Simulation summary

Lu₂WO₆ (P4₂/mnm)
functional: r²SCAN
calculated energy gap: 3.13 eV

MgBeHfO4 (Pnma)
functional: HSE
calculated energy gap: 5.96 eV